First-principles data

transition-state theory on optB88-vdW//r2SCAN+rVV10 run on amorphous SiO₂ with 4.1 OH per 100 Å² of surface, bis(ethylcyclopentadienyl)ruthenium adsorbed on a full inhibitor layer of hexamethyldisilazane (bound by SiMe3(NHSiMe3) + H* → SiC3H9* + SiC3H11N; 2.8 per nm²), 1.45 nm² surface unit cell (remark: not checked against measurements; one patch of a glass that a learned potential made; the slab has a lower form; with estimated vibrations) finished: common logarithm of k_des in s⁻¹ for the molecularly adsorbed species leaving intact at 150 °C = 9.9, common logarithm of k_des in s⁻¹ for the molecularly adsorbed species leaving intact at 250 °C = 11.5, common logarithm of k_des in s⁻¹ for the molecularly adsorbed species leaving intact at 350 °C = 12.6
transition-state theory on optB88-vdW//r2SCAN+rVV10 run on bare Ru(0001) surface, tetrakis(ethylmethylamido)hafnium adsorbed on a full inhibitor layer of ethanol (bound by EtOH → C2H5O* + ½ H2; 5.7 per nm²), 1.57 nm² surface unit cell (remark: not checked against measurements; with estimated vibrations) finished: common logarithm of k_des in s⁻¹ for the molecularly adsorbed species leaving intact at 150 °C = 10.6, common logarithm of k_des in s⁻¹ for the molecularly adsorbed species leaving intact at 250 °C = 12.5
transition-state theory on r2SCAN+rVV10 run on amorphous Al₂O₃ with 7.2 OH per 100 Å² of surface, tricarbonyl(trimethylenemethane)ruthenium adsorbed on a full inhibitor layer of acetylacetone (enol) (bound by Hacac + OH* → C5H7O2* + H2O; 3.6 per nm²), 1.11 nm² surface unit cell (remark: not checked against measurements; one patch of a glass that a learned potential made; the slab has a lower form; with estimated vibrations) finished: common logarithm of k_des in s⁻¹ for the molecularly adsorbed species leaving intact at 150 °C = 12.0
transition-state theory on rev-vdW-DF2//r2SCAN+rVV10 run on amorphous HfO₂ with 6.7 OH per 100 Å² of surface, tetrakis(tert-butoxo)hafnium adsorbed on a full inhibitor layer of aniline (bound by aniline + OH* → C6H6N* + H2O; 4.2 per nm²), less one molecule per cell,, 1.19 nm² surface unit cell (remark: not checked against measurements; crowded by its periodic images; one patch of a glass that a learned potential made; with estimated vibrations) finished: common logarithm of k_des in s⁻¹ for the molecularly adsorbed species leaving intact at 150 °C = 11.4
transition-state theory on optB88-vdW//r2SCAN+rVV10 run on TiN(111), with a full layer of O in the places of the next N, and H on one O in three, carrying the product of O-H* + RuCp2 → O-Ru(C5H5)* + CpH, H2 adsorbed, 0.93 nm² cell (remark: not checked against measurements) finished: common logarithm of k_des in s⁻¹ for the molecularly adsorbed species leaving intact at 150 °C = 12.7, common logarithm of k_des in s⁻¹ for the molecularly adsorbed species leaving intact at 250 °C = 12.8, common logarithm of k_des in s⁻¹ for the molecularly adsorbed species leaving intact at 350 °C = 12.8, common logarithm of k_des in s⁻¹ for the molecularly adsorbed species leaving intact at 450 °C = 12.8
transition-state theory on HSE06-D3(BJ)//r2SCAN+rVV10 run on fully OH-covered 4H-SiC(0001) with one OH on each top Si site, MoF6 adsorbed, 0.98 nm² surface unit cell (remark: not checked against measurements; an electron probably moves on adsorption; its electronic state is in doubt; on the hexagonally stacked one of this polytype's two terraces) finished: common logarithm of k_des in s⁻¹ for the molecularly adsorbed species leaving intact at 150 °C = 12.7
transition-state theory on optB88-vdW//r2SCAN+rVV10 run on Si(100) (2×1) reconstructed surface with every dimer atom capped by one H, Si2Cl6 adsorbed, 1.18 nm² surface unit cell (remark: not checked against measurements) finished: common logarithm of k_des in s⁻¹ for the molecularly adsorbed species leaving intact at 150 °C = 10.7, common logarithm of k_des in s⁻¹ for the molecularly adsorbed species leaving intact at 250 °C = 12.0, common logarithm of k_des in s⁻¹ for the molecularly adsorbed species leaving intact at 350 °C = 12.8
transition-state theory on rev-vdW-DF2//r2SCAN+rVV10 run on hydroxylated monoclinic ZrO₂ (-111) surface with a bridging OH density of 4.5 nm⁻², tetrakis(dimethylamido)molybdenum adsorbed, 1.33 nm² surface unit cell (remark: not checked against measurements; includes a rearrangement of the surface) finished: common logarithm of k_des in s⁻¹ for the molecularly adsorbed species leaving intact at 150 °C = 12.7